{"formula": "YRu2O5", "sg": "Pnma", "xc": "r2SCAN meta-GGA", "magnetic moment [μB per atom]": 0.00}
{"formula": "spinel V₂LiO₄", "xc": "r2SCAN+U", "magnetic moment [μB per atom]": 0.43}